Calculated properties

the reaction Mo(OH)Cl4* → MoCl4* + OH* on Mo(111)
functional: harmonic transition-state theory on optB88-vdW//rev-vdW-DF2
remark: the same calculation in rev-vdW-DF2 missed its lab check on barriers; the path may rise further; only an estimate, as no saddle converged; further bonds break past the saddle
log10 of the forward rate constant in s⁻¹ (200 °C): 12.1
log10 of the forward rate constant in s⁻¹ (300 °C): 12.1
log10 of the forward rate constant in s⁻¹ (400 °C): 12.1
log10 of the backward rate constant in s⁻¹ (300 °C, per site at unit coverages): 11.2

pair of neutral Cl and Ba atoms in vacuum, energetically most favorable electronic state identified
functional: scalar-relativistic r2SCAN
highest occupied orbital energy (0.6 Å apart): -3.34 eV
highest occupied orbital energy (0.7 Å apart): -3.50 eV
highest occupied orbital energy (0.8 Å apart): -3.72 eV
highest occupied orbital energy (0.9 Å apart): -3.52 eV
highest occupied orbital energy (1 Å apart): -2.16 eV
highest occupied orbital energy (1.1 Å apart): -2.11 eV

freestanding anatase-phase (I41/amd) TiO2 nanosheet with (112) faces and 2 cation layers, no adsorbates
functional: r2SCAN+rVV10
remark: not checked against measurements; the film left that phase as it relaxed, and what it became depends on the search; the k-mesh can miss a band edge
ionisation energy (mean of both faces): 8.61 eV
electron affinity (mean of both faces): 4.63 eV
theoretical band gap (counting any surface states): 3.98 eV

gaseous AsH(iPr)⁻, singlet, anion of: hydrido(isopropyl)arsenic
functional: ωB97X-D3(BJ)
Hirshfeld charge on the As atom: -0.54 e
Hirshfeld charge on the lone H on the central As: -0.09 e
Hirshfeld charge on the isopropyl ligand: -0.36 e

pristine Ru(0001), Si atom (bonded to 3 Ru of the surface) of reacted SiI4 (split into Si (on Ru) and 4 × I (on Ru)), θ = 0.99 nm⁻²
functional: r2SCAN ΔSCF on r2SCAN+rVV10 geometries
remark: not checked against measurements; other products may be lower
core-level Si 2p3/2 binding-energy shift (relative to Si bonded to 4 I in gaseous SiI4, after adding the adsorbate-free surface's work function): -5.29 eV
initial-state part of the Si 2p3/2 shift (relative to Si bonded to 4 I in gaseous SiI4, after adding the adsorbate-free surface's work function): -2.54 eV
final-state (screening) part of the Si 2p3/2 shift (relative to Si bonded to 4 I in gaseous SiI4, after adding the adsorbate-free surface's work function): -2.75 eV

Y,F-codoped polar orthorhombic Hf0.5Zr0.5O2 (Pca2₁) with Y on 6.25% of cation sites and F on 3.12% of anion sites, zero stress, one Hf15Zr15Y2O62F2 SQS supercell, coherent switching path through the t-phase
functional: r2SCAN+rVV10
volume per cation site (at the transition state): 33.93 Å³
theoretical band gap (at the transition state): 4.81 eV

an isolated pair of neutral Sn and Ta atoms, lowest electronic state found
functional: scalar-relativistic r2SCAN
energy of the next electron configuration found above the lowest (1.1 Å apart): 0.29 eV
energy of the next electron configuration found above the lowest (1.2 Å apart): 0.26 eV
energy of the next electron configuration found above the lowest (1.5 Å apart): 0.27 eV
energy of the next electron configuration found above the lowest (1.6 Å apart): 0.08 eV
energy of the next electron configuration found above the lowest (1.8 Å apart): 0.12 eV
energy of the next electron configuration found above the lowest (2 Å apart): 0.07 eV

m-hafnium(IV) oxide, O_{i} defect, charge 0, on the O site with 3 Hf at 2.04 to 2.14 Å, atom: Hf with 8 O at 2.07 to 2.29 Å, 2.2 Å from the defect
functional: HSE06 ΔSCF on r2SCAN geometries
remark: such values missed their lab check, which had only other elements; the frozen core may make Hf's shifts 10 to 20% too large
core-level Hf 4f binding-energy shift (relative to the perfect crystal): 0.28 eV

amorphous-phase In2O3, In atom (bonded to 6 O; 2.57 Å from the defect) at interstitial H (charge +1; as a hydroxyl; nearest metals In at 2.5 Å, In at 2.6 Å, In at 2.9 Å, In at 3.1 Å and In at 3.3 Å)
functional: r2SCAN
remark: such values missed their lab check, which had only other elements; a learned potential made the glass; the structure isn't a minimum in HSE06
quadrupole coupling C_Q of ¹¹⁵In: -205 MHz
field-gradient asymmetry η: 0.10

clean TiN(100), Si atom (bonded to N and 3 C) of intact adsorbed SiMe3(NMe2), θ = 0.86 nm⁻²
functional: r2SCAN+rVV10
bond length Si-N: 1.79 Å
shortest bond length Si-C: 1.87 Å
longest bond length Si-C: 1.88 Å
height above the adsorbate-free surface's top heavy atom: 3.3 Å

shorted metal-ferroelectric-metal structure of Pca2_1 Hf0.5Zr0.5O2(001) with Mo(110) as top and bottom electrodes, bcc molybdenum constrained to the film's in-plane cell, ordered alloy 8 cationic layers thick held at -2% biaxial strain, one domain, sharp interfaces, polarization defined against the cubic fluorite parent
functional: TASK on r2SCAN+rVV10 geometries
remark: not checked against measurements
out-of-plane electric field in the film (negative if it opposes the polarization): 0.5 MV/cm

the reaction CH2OH* → CHOH* + H* on Ni-terminated δ-Ni2Si(100) (axes b < a < c)
functional: harmonic transition-state theory on rev-vdW-DF2
remark: this method missed its lab check on barriers
log10 of the forward rate constant in s⁻¹ (200 °C): 8.9
log10 of the forward rate constant in s⁻¹ (300 °C): 9.7
log10 of the forward rate constant in s⁻¹ (400 °C): 10.2
log10 of the backward rate constant in s⁻¹ (300 °C, per site at unit coverages): 10.6

(001) silicon with a nitrided SiO2 dielectric, N atom (bonded to 3 Si at 1.74 to 1.79 Å; 3.2 Å from the defect's centre; 2.1 Å into the amorphous SiO2 from the interface) at a Si dangling bond (backed by three Si, a centre of the Pb family) (charge -1; 1.0 Å into the Si from the interface) in a stack
functional: r2SCAN ΔSCF on HSE06 geometries
remark: atoms' shifts narrowly missed their lab check; one small model of the interface
core-level N 1s binding-energy shift (relative to the same atom without the defect): -0.74 eV

the gas-phase reaction cyclo[CH2CH2CH2CH2CH2CH2CH2CH2] → cyclo[CH2CH2CH2CH2CH2CH2CHCH] + H2
functional: optB88-vdW//PBE0-D3(BJ)
remark: not checked against measurements
reaction enthalpy at 298 K: 102.9 kJ/mol

Al-substituted rutile TiO2 (8-f.u. supercell, 2 Al_Ti, 1 oxygen vacancy), -1% biaxially strained (100) film, most stable arrangement identified, space group P1, axes as in ideal rutile, single-domain state at constant strain and 0 K
functional: PBEsol
remark: the same calculation in r2SCAN+rVV10 missed its lab check; r2SCAN+rVV10 missed a lab check of how strain shifts anatase's soft mode; undoped rutile TiO2 comes out much too soft
polarization induced by 1 MV/cm (normal to the film, in the softer sense): 2.63 μC/cm²
energy density stored at 1 MV/cm (normal to the film, in the softer sense): 1.33 J/cm³

the reactant complex of the gas-phase ligand exchange SiH(CH3)3 + BH3 → SiH2(CH3)2 + BH2CH3, singlet
functional: ωB97M-V//ωB97X-D3(BJ)
remark: not checked against measurements
enthalpy at 298 K relative to the separated reactants: -60.3 kJ/mol

a-SiO2 with a surface OH coverage of 4.1 per nm², MoF6 adsorbed on a full inhibitor layer of trimethoxy(propyl)silane (bound by Si(nPr)(OMe)3 + H* → SiC5H13O2* + CH4O; 2.8 per nm²), 1.45 nm² surface unit cell, gas-phase pressure of 10 Pa
functional: transition-state theory on HSE06-D3(BJ)//r2SCAN+rVV10
remark: not checked against measurements; one patch of a glass that a learned potential made; the slab has a lower form; with estimated vibrations
log10 of the equilibrium fractional coverage by the intact molecule, ignoring reactions (400 °C): -10.2

gaseous Hf(NH2)3, name: triamidohafnium
functional: CCSD(T)//ωB97X-D3(BJ)
remark: not checked against measurements
vertical ionization energy: 5.95 eV
adiabatic ionization energy: 5.86 eV
vertical electron affinity: 0.33 eV
adiabatic electron affinity: 0.42 eV
anion vertical detachment energy: 0.59 eV

Si(100)-(2×1) surface made up of H–Si–Si–OH dimers with all OH groups on one side of the row, band of the Si-O stretch of O bonded to Mo and Si (mixed with the Mo-O stretch of O bonded to Mo and Si; bend of OH bonded to Si; one mode per cell) at the reacting site after the step O-H* + MoO2Cl2 → O-MoO2Cl* + HCl, 1.2 nm² supercell
functional: PBEsol
remark: not checked against measurements; the product may have lower forms
infrared intensity (per cell, field normal to the surface): 0.0 km/mol

a-In–Ga–Zn–O with cation ratio In:Ga:Zn = 1:1:4, O atom (bonded to 4 Zn at 1.95 to 2.05 Å), melt-quench model no. 3, without defects
functional: r2SCAN with semicore states
remark: such values missed their lab check; a learned potential made the glass
quadrupole coupling C_Q of ¹⁷O: -1.97 MHz

Si3Ge (P-4m2) with 12.5% of the Ge atoms replaced by P (1.5×10²¹ cm⁻³), periodically doped ordered alloy, neutral impurities, r2SCAN cell parameters from before doping, excluding SOC
functional: TASK on r2SCAN geometries
remark: not checked against measurements
dopant scattering potential for electrons (rms matrix element times cell volume, between states 1.14 Å⁻¹ apart and 0.20 eV from the band edge): 22 eV Å³

vacancy-compensated Al-doped Pca2₁ HfO2, Al on 6.25% of cation sites and vacancies on 1.56% of O sites, (111)-oriented film at -2% epitaxial strain, biaxial, one Hf30Al2O63 special quasirandom structure, uniform switching in which polar layers become spacers and vice versa
functional: r2SCAN+rVV10
remark: the polar phase is strongly distorted; the band's highest image may be no saddle
volume per cation site (at the transition state): 33.29 Å³
theoretical band gap (at the transition state): 4.48 eV

wurtzite AlN doped with 16.7% Sc on the cation sites, (0001) growth plane, +2% biaxial strain, disorder represented by a single quasi-random Al40Sc8N48 supercell
functional: r2SCAN+rVV10
remark: not checked against measurements
static permittivity perpendicular to c (at fixed strain): 8.93
static permittivity along c (at fixed strain): 11.93

clean InN(0001) with N adatoms, reaction 2 N (adatoms) → N2(g) (desorption of a group V dimer) at two adatoms in neighbouring hollows (bare N and bare N), not counting the cost of moving one adatom there from the 2×2 pattern, 1.30 nm² cell
functional: RPBE//r2SCAN+rVV10
remark: not checked against measurements
reaction energy (to the separated products): -3.28 eV
reaction energy (to the adsorbed products, before desorption): -3.19 eV
desorption energy of the gaseous product: -0.08 eV